crystal  system  functional  vL (polycrystal) [km s⁻¹]  shear sound speed (polycrystalline) [km s⁻¹]  Debye temperature from elastic constants [K]  lab value
cubic barium metatitanate  optimized from Pm-3m input geometry  rigid-ion Morse (force field)  6.808  3.812  539.7  BaTiO3 (P4mm): longitudinal speed of sound 5.5 km/s, transverse speed of sound 3160 m/s (298 K, poled ceramic, constant D (piezoelectrically stiffened))